Calculated properties

TiPtS3Se (P3m1) was studied in r2SCAN+D3(BJ), where its density of states within about 0.2 eV of the Fermi energy equals 0.604 states/eV per atom, its spin polarisation near the Fermi level equals 43.27 % and its largest single-site spin moment (m_max) equals 0.230 Bohr magnetons.
rhombohedral GeTe (under +3.6% shear between [11-20] and [1-100]) was studied in optPBE-vdW, where its strain energy equals 3.695 meV atom⁻¹ and its shear stress equals 1.120 GPa.